Computed values

We ran PBEsol on D023 hafnium trialuminide and found that its DOS within ~0.2 eV of E_F is 0.286 states/eV per atom.